{"compound": "monoclinic ScGeTe₃", "space_group": "P2₁/m, No. 11", "method": "r2SCAN+rVV10", "exfoliation energy (E_exf) [meV/Å^2]": 19.0, "exfoliation energy per atom [meV per atom]": 55, "exfoliation energy for a more favorable stacking order [meV/Å^2]": 21.0, "N(E_F) of the monolayer [per eV per atom]": 0.34, "Φ_monolayer [eV]": 5.43}
{"compound": "MgCd3S4", "space_group": "P-43m", "system": "In on Cd's site, in the growth that favours it most", "method": "r2SCAN+rVV10 with HSE06 band edges", "formation energy at the VBM for charge state +1 [eV]": -1.83, "formation energy at the VBM for charge state 0 [eV]": 0.82, "formation energy at the VBM for charge state -1 [eV]": 4.18}